{"compound": "uncovered (0001) face of ruthenium", "system": "surface Ru atom (bonded to 9 Ru, and to F of the adsorbate; level with the adsorbate-free surface's top heavy atom) beside intact adsorbed CF2, adsorbate coverage of 0.99 per nm²", "method": "r2SCAN on r2SCAN+rVV10 geometries", "atoms-in-molecules (AIM) charge on Ru in the ground state [e]": 0.11, "net Bader charge of the core-ionized ruthenium atom, core-hole charge included [e]": -0.17}
{"compound": "clean RuAl(110) surface", "system": "surface Ru atom (bonded to 6 Al and 4 Ru, and to Br of the adsorbate; 0.1 Å above the adsorbate-free surface's top heavy atom; one of 2 alike) beside reacted HBr (split into Br (on Al and Ru) and H (on Ru)), adsorbate coverage of 1.00 per nm²", "method": "r2SCAN on r2SCAN+rVV10 geometries", "remark": "other products may be lower", "atoms-in-molecules (AIM) charge on Ru in the ground state [e]": -1.56, "net Bader charge of the core-ionized ruthenium atom, core-hole charge included [e]": -1.42}